First-principles data

Crystal  Symmetry  System  Method  Mean distance to the nearest neighbour [Å]  Mean distance from the P site to its 4 nearest neighbours [Å]
Ga3AlP2Sb2  R3m, #160  cell parameters taken from Ga3AlAs2Sb2  DFT (r2SCAN)  2.497  2.493